Computed values

orthorhombic Co6Zn3Sn2Pb in Immm / vdW-DF / calculated band gap: 0.00 eV
CsKRb2Mg4As4 in I4mm / DFT (PBEsol) / cell volume per atom: 28.3 Å³/atom
Cs2TaBiO6 in Fm-3m / MS1 / DOS near E_F (about ±0.2 eV): 0.497 states/eV per atom
tetragonal La2AuO2 in I4/mmm / OFR2 / DOS near E_F (about ±0.2 eV): 0.319 states/eV per atom
rhombohedral MgCaO2 in R-3m, -1.6% biaxial strain parallel to (0001) / r2SCAN+D3(BJ) / static ε_r: 11.5
tetragonal HfTiO4 (hafnium titanate) in I4_1/amd / r2SCANh / calculated smallest valence-to-conduction band gap at the same k-point: 4.952 eV
Cd5STe4 in I-4, +2.25% shear strain between [001] and [110] / Stillinger-Weber (force field) (remark: without LO-TO splitting) / top zone-centre optical mode: 335 cm⁻¹
monoclinic Ba2AgAuO4 in C2/m / DFT (PBEsol) / transverse sound velocity v_t of the polycrystalline aggregate: 1.848 km s⁻¹ / elastic-constant Debye temperature T_D: 238.5 K